Simulation summary

| Formula | Space group | Theory | Result |
|---|---|---|---|
| La2B3C2 | P2/m | r2SCAN | C 2p PDOS per atom integrated over occupied states 3.4; occupied C 2p band centre relative to EF -4.80 eV |
| AgAu6Sn | Amm2 | r2SCAN | Sn 5p PDOS per atom integrated over occupied states 2.9; occupied Sn 5p band centre relative to EF -4.23 eV |
| C10H6CaN4O4 | I4_1/amd | r2SCAN+rVV10 | C 2p PDOS per atom integrated over occupied states 2.5; DOS-weighted average of E − E_VBM over occupied C 2p states -5.22 eV; O 2p PDOS per atom integrated over occupied states 4.8; DOS-weighted average of E − E_VBM over occupied O 2p states -2.43 eV; N 2p PDOS per atom integrated over occupied states 3.7; DOS-weighted average of E − E_VBM over occupied N 2p states -3.76 eV |
| LiYbF4 | I41/a | r2SCAN | Yb 5d PDOS per atom integrated over occupied states 0.9; DOS-weighted average of E − E_VBM over occupied Yb 5d states -3.88 eV; Yb 4f PDOS per atom integrated over occupied states 13; DOS-weighted average of E − E_VBM over occupied Yb 4f states -1.05 eV; F 2p PDOS per atom integrated over occupied states 5.6; DOS-weighted average of E − E_VBM over occupied F 2p states -2.98 eV |